Calculated properties

In3P2Bi (I-4m2) / PBE0 / calculated direct gap E$_{g}$,dir: 0.256 eV
PbSbO$_{2}$F (P2$_{1}$/m, No. 11) / DFT-PBEsol (remark: doubtful) / cell parameter along the c axis: 7.265 angstrom
LuIn2GaN4 (P3m1) / DFT-r2SCAN / electron effective mass m*: 0.14 mₑ
SnMo$_{2}$P (Pmn2$_{1}$, No. 31), at the lattice parameters of Mo$_{2}$AsP / DFT-r2SCAN / intrinsic resistivity at 300 K: 81 μΩ-cm
AlLaSe$_{2}$ (P2$_{1}$/m, No. 11) / DD-r2SCANH / calculated band gap: 1.4 eV
Be$_{2}$Ge$_{2}$PBiAs$_{2}$ (C2, No. 5) / PET-OMat-S (machine-learned potential) / atomic volume: 21 Å³ per atom
ordered ZrS$_{1.5}$Se$_{0.5}$ (P-3m1, No. 164) / rVV10 / harmonic average of the effective mass of holes over crystal directions: 0.606 mₑ / G$_{VRH}$: 23.59 GPa / E$_{VRH}$: 58.52 GPa / C$_{11}$: 124.2 GPa / C$_{12}$: 26.35 GPa
GaBNP (Pmc21) / DFT-PBEsol / atomic volume: 12 Å³ per atom
LaHfAs (P4/nmm) / DFT-PBEsol / C$_{33}$: 139.7 GPa / C$_{44}$: 25.01 GPa / direction-averaged ω$_{p}$: 2.712 eV / ħω_p,ab: 2.898 eV / intraband plasma energy for polarisation parallel to the c axis: 2.293 eV / orientation-averaged ρλ product: 28.13 10⁻¹⁶ Ω m²
AlKSbH (R3m, No. 160) / vdW-DF3-opt1 / Debye temperature Θ$_{D}$ from the average sound velocity: 262.6 K
CsYIn2I4Br2 (P1) / DFT (LDA) / calculated band gap: 2.1 eV
YSbO$_{3}$ (R3m, No. 160) / DFT-r2SCAN / electron effective mass m*: 0.68 mₑ